{"formula": "ordered Ag₂HgSi₀.₅Ge₀.₅S₃Te", "sg": "No. 6", "xc": "OFR2", "remark": "doubtful: it includes the strain energy of another functional's geometry", "energy of mixing ΔE_mix (reference states: Ag₂HgGeS₃Te and Ag₂HgSiS₃Te, both in space group Cm) [meV atom⁻¹]": 0.563}